DFT results

crystal & case & functional & remark & mixing enthalpy ΔH_mix with respect to GeSe and SnSe in the same 2D structure [meV atom⁻¹] \\
\hline
SnGeSe2 & sheet & DFT-LDA & doubtful: it includes the strain energy of another functional's geometry & 12.43 \\